PBEsol on HSE06 geometries run on GaAs, Ag_{Ga}, charge -1, spin 1/2, about C1 symmetry, nucleus: As with 4 Ga at 2.45 to 2.47 Å, 3.95 Å from the atom with the most spin (remark: sensitive to the k-mesh; rough, as it's sensitive to the k-mesh) finished: quadrupole coupling eQVzz/h of ⁷⁵As = -6.35 MHz
r2SCAN run on non-crystalline In–Ga–Zn oxide with [In]:[Ga]:[Zn] = 2:1:3, Zn atom (bonded to 4 O; to 5 O without the defect; 2.00 Å from the defect) at an O vacancy holding one H (charge -1; as H on metal; the missing O was bonded to 1 In and 3 Zn; nearest metals In at 1.6 Å, Zn at 2.0 Å, Zn at 2.0 Å, Zn at 2.2 Å and Zn at 3.1 Å) (remark: such values missed their lab check; a learned potential made the glass; it may ionize in a larger cell; metals trap two of the electrons, and in HSE06 such forms are almost never as stable as charge +1) finished: quadrupole coupling C_Q of ⁶⁷Zn = -21.2 MHz, field-gradient asymmetry η = 0.18
binary-encounter-Bethe (BEB) theory on G0W0 levels//ωB97X-D3(BJ) run on gaseous GaCl2(NSi2H6), name: dichloro(disilylamido)gallium (remark: not checked against measurements) finished: electron energy at the peak of the ionization cross section = 68 eV
r2SCAN run on amorphous In-Ga-O with In:Ga = 1:2, In atom (bonded to 5 O and 1 H; to 5 O without the defect; 1.94 Å from the defect) at an O vacancy holding one H (charge -1; as H on metal; the missing O was bonded to 2 Ga; nearest metals Ga at 1.4 Å, Ga at 1.7 Å, Ga at 2.6 Å, In at 2.9 Å and In at 3.5 Å) (remark: such values missed their lab check, which had only other elements; a learned potential made the glass; metals trap two of the electrons, and in HSE06 such forms are almost never as stable as charge +1) finished: quadrupole coupling C_Q of ¹¹⁵In = -208 MHz, field-gradient asymmetry η = 0.79
PBEsol on HSE06 geometries run on α-Al2O3 [R-3c], C on O's site next to Mg on Al's site, charge 0, spin 1/2, about C1 symmetry, nucleus: Mg with 5 O at 1.94 to 2.17 Å, part of the defect, 2.44 Å from the atom with the most spin finished: quadrupole coupling eQVzz/h of ²⁵Mg = 6.93 MHz, net spin on the atom (in its Voronoi cell) = 0.028 electrons
HSE06 (partly with r2SCAN force constants) + T-matrix and Boltzmann transport run on monoclinic HfO2 [P2_1/c], F_{i}, defects of charge -1 at 1 × 10²⁰ cm⁻³, no scattering by free electrons or holes (remark: the same calculation in r2SCAN missed its lab check on dopants that give free carriers; the defect's scattering is probably a little low; the host's anharmonic force constants fit less well than usual) finished: mean phonon-defect scattering rate from the force-constant change alone (1.5 THz) = 7.8 ns⁻¹, mean phonon-defect scattering rate from the force-constant change alone (2 THz) = 38 ns⁻¹, mean phonon-defect scattering rate from the force-constant change alone (3 THz) = 45 ns⁻¹, mean phonon-defect scattering rate from the force-constant change alone (4 THz) = 49 ns⁻¹, mean phonon-defect scattering rate from the force-constant change alone (6 THz) = 88 ns⁻¹, mean phonon-defect scattering rate from the force-constant change alone (8 THz) = 120 ns⁻¹
r2SCAN on HSE06 geometries run on alpha-quartz SiO2 [P3_221], Zr_{Si}–Li_{i} pair, charge 0, spin 1/2, about C2 symmetry, nucleus: O with 1 Si at 1.58 Å, 1 Li at 1.82 Å and 1 Zr at 2.08 Å, 2.08 Å from the atom with the most spin, mean of 2 alike finished: quadrupole coupling eQVzz/h of ¹⁷O = -2.67 MHz, net spin on the atom (in its Voronoi cell) = 0.060 electrons
ωB97M-V//ωB97X-D3(BJ) run on gas-phase formation of RuClI(CO)3 and HCl from RuCl2(CO)3 and HI by protonolysis (remark: this method missed its lab check on activation energies; the saddle lies below the separated products) finished: activation enthalpy at 298 K (from separated reactants, singlet path) = -71.7 kJ/mol
harmonic transition-state theory on r2SCAN+rVV10//rev-vdW-DF2 run on decomposition of adsorbed CCHCHC to adsorbed CHCHC and adsorbed atomic carbon on the Pt(111) surface (remark: the same calculation in rev-vdW-DF2 missed its lab check on barriers) finished: log10 of the forward rate constant in s⁻¹ (200 °C) = -6.2, log10 of the forward rate constant in s⁻¹ (300 °C) = -2.8, log10 of the forward rate constant in s⁻¹ (400 °C) = -0.4, log10 of the backward rate constant in s⁻¹ (300 °C, per site at unit coverages) = -0.5
RPBE//rev-vdW-DF2 run on reaction 2 MoOCl4(g) + 21/2 SiH2Cl2(g) → MoSi2(s) + MoO2Cl2(g) + 3/2 SiCl4(g) + 7 SiHCl3(g) + 7 H2(g) (remark: this method missed its lab check, putting depositions too far uphill) finished: electronic reaction energy = -4.94 eV, reaction free energy with each gas at 1 bar (200 °C) = -6.65 eV, reaction free energy with each gas at 1 bar (300 °C) = -6.95 eV, reaction free energy with each gas at 1 bar (400 °C) = -7.26 eV
LAK ΔSCF on r2SCAN geometries run on amorphous Ga-Zn-O with Ga:Zn = 5:1, O atom (neighbours Ga at 1.86 Å (which has 4 O), Ga at 1.89 Å (4 O), Ga at 1.93 Å (5 O); 2.45 Å from the defect) at interstitial H (charge -1; as H on metal; nearest metals Ga at 1.7 Å, Ga at 1.8 Å, Ga at 2.8 Å, Ga at 3.0 Å and Ga at 3.6 Å) (remark: not checked against measurements; a learned potential made the glass; usually not the lowest form at this charge; includes a lasting rearrangement of the glass; without the cell's charged background, about 0.2 eV higher per unit of positive charge) finished: core-level O 1s binding-energy shift (relative to its element's mean in the defect-free film) = -0.38 eV
r2SCAN run on amorphous In-Ga-Zn oxide (In:Ga:Zn = 1:3:2), Zn atom (neighbours O at 1.97, 1.98 and 1.99 Å; H at 1.68 Å; nearest metal Ga at 2.89 Å; 1.68 Å from the defect) at interstitial H (charge -1; as H on metal; nearest metals Zn at 1.7 Å, Zn at 1.7 Å, Ga at 2.6 Å, Ga at 3.0 Å and Zn at 3.6 Å) (remark: not checked against measurements; a learned potential made the glass; usually not the lowest form at this charge; without the cell's charged background, about 0.2 eV higher per unit of positive charge; with the core hole its sign may differ) finished: initial-state Zn 1s binding-energy shift (relative to its element's mean in the defect-free film) = 0.33 eV, initial-state Zn 1s binding-energy shift (relative to the same atom without the defect) = 0.26 eV
DD-PBE0 on HSE06 geometries run on baddeleyite (ZrO2), Cl_{O}–Y_{Zr} pair, charge +1, spin 1/2, on the O site with 3 Zr at a mean 2.09 Å, about C1 symmetry, nucleus: Cl with 2 O at 2.37 to 2.70 Å, 3 Zr at 2.47 to 3.03 Å and 1 Y at 2.74 Å, part of the defect, 2.37 Å from the atom with the most spin (remark: this charge is never the stable one; the sign means little, as η is near 1) finished: quadrupole coupling eQVzz/h of ³⁵Cl = -19.7 MHz
DD-r2SCAN run on rutile SnO2 [P42/mnm], Tc on Sn's site, in its lowest form at each charge (remark: the supercell may bias an open shell's anisotropy; not checked against measurements) finished: lowest principal value of the elastic dipole (positive if it expands the crystal) (charge +2, Fermi level at the valence band top) = -11.3 eV, middle principal value of the elastic dipole (positive if it expands the crystal) (charge +2, Fermi level at the valence band top) = -5.9 eV, highest principal value of the elastic dipole (positive if it expands the crystal) (charge +2, Fermi level at the valence band top) = -4.7 eV
r2SCAN-D4//ωB97X-D3(BJ) run on gas-phase reaction Ru(C2H5)Cp(CO)2 + SiF(OH)(OSiH3)2 → Ru(OSiF(OSiH3)2)Cp(CO)2 + C2H6, second reactant: a molecular model of a silanol beside a fluoride; surface modeled: silica (remark: not checked against measurements; one step's saddle wasn't found in DFT) finished: transition-state enthalpy at 298 K (relative to the separated reactants, singlet path, step 1 of 2) = 111.7 kJ/mol
RPBE at r2SCAN's lattice run on 4H-SiC, F_{C}–N_{C} pair, 4H polytype, -1 charge state, C1 symmetry finished: bond length F-Si (the shortest at the defect) = 1.659 Å, mean distance from N to 2 Si neighbours (for the defect's N) = 1.755 Å
r2SCAN+rVV10 run on Hf0.5Zr0.5O2 in the polar orthorhombic Pca2_1 structure with Al replacing 3.12% and Sc replacing 3.12% of the cations, charge-balanced by vacancies on 1.56% of the O sites, zero stress, single Hf15Zr15AlScO63 SQS, homogeneous polarization switching via Pbcm, O ions crossing the cation planes finished: volume per cation site (at the transition state) = 32.67 Å³, computed band gap (at the transition state) = 4.04 eV
r2SCAN run on amorphous In-Ga-Zn oxide (In:Ga:Zn = 1:4:1), O atom (bonded to 2 Ga and 1 Zn at 1.82 to 2.00 Å) (the higher in coupling of 2 such), defect-free, quenched sample 4 (remark: such values missed their lab check; a learned potential made the glass; the sign means little, as η is near 1) finished: quadrupole coupling C_Q of ¹⁷O = 5.07 MHz, field-gradient asymmetry η = 0.98
LAK on r2SCAN geometries run on amorphous In-Ga-O with In:Ga = 3:1, In atom (neighbours O at 2.00, 2.04, 2.10 and 2.14 Å; nearest metal Ga at 3.25 Å; 2.12 Å from the defect) at an O vacancy (charge +2; the missing O was bonded to 3 In and 1 Ga; nearest metals In at 2.1 Å, In at 2.2 Å, In at 2.6 Å, Ga at 2.6 Å and In at 3.6 Å) (remark: such values missed their lab check, which had only other elements; a learned potential made the glass) finished: quadrupole coupling C_Q of ¹¹⁵In = -306 MHz, field-gradient asymmetry η = 0.49
r2SCAN run on amorphous In-Zn oxide (In:Zn = 2:1), O atom (bonded to 3 In and 1 Zn; 3.08 Å from the defect) at interstitial H (charge -1; as a hydroxyl; nearest metals Zn at 2.4 Å, Zn at 2.7 Å, Zn at 2.7 Å, In at 2.8 Å and In at 2.9 Å) (remark: such values missed their lab check; a learned potential made the glass; it may ionize in a larger cell; metals trap two of the electrons, and in HSE06 such forms are almost never as stable as charge +1; includes a lasting rearrangement of the glass) finished: quadrupole coupling C_Q of ¹⁷O = 2.70 MHz, field-gradient asymmetry η = 0.30
rev-vdW-DF2//r2SCAN+rVV10 run on GaN(10-10) whose top Ga and N atoms carry one OH and one H respectively, after adsorbing 4.1 HCl per nm², removal of one surface atom as NH3(g), cell area 0.99 nm² (remark: not checked against measurements; a rebuilt layer, which a real surface needn't reach; an upper bound) finished: removal energy (at the easiest site found, with any ligands taken from the surface) = 1.63 eV
r2SCAN+rVV10 run on SnS-structured monolayer PbSnSSe with Sn and Se uppermost and Pb and S lowermost, with no polar displacement, on its own relaxed lattice (remark: not checked against measurements) finished: energy relative to the polar form = 2.95 meV per 4-atom cell
HSE06 on r2SCAN geometries run on non-crystalline In–Ga–Zn oxide with [In]:[Ga]:[Zn] = 1:2:1, In atom (bonded to 4 O; to 5 O without the defect; 2.64 Å from the defect) at an O vacancy holding one H (charge +1; as H on metal; the missing O was bonded to 1 In, 1 Ga and 1 Zn; nearest metals Ga at 1.8 Å, Zn at 2.3 Å, In at 2.6 Å, Ga at 3.2 Å and Zn at 3.3 Å) (remark: such values missed their lab check, which had only other elements; a learned potential made the glass) finished: quadrupole coupling C_Q of ¹¹⁵In = -266 MHz
r2SCAN run on amorphous Ga-Zn-O with Ga:Zn = 1:1, O atom (bonded to 1 Ga and 3 Zn; 2.77 Å from the defect) at interstitial H (charge +1; as a hydroxyl; nearest metals Zn at 2.3 Å, Ga at 2.3 Å, Zn at 2.4 Å, Ga at 2.6 Å and Ga at 2.6 Å) (remark: not checked against measurements; a learned potential made the glass; without the cell's charged background, about 0.2 eV higher per unit of positive charge; with the core hole its sign may differ) finished: initial-state O 1s binding-energy shift (relative to its element's mean in the defect-free film) = 0.34 eV, initial-state O 1s binding-energy shift (relative to the same atom without the defect) = 0.13 eV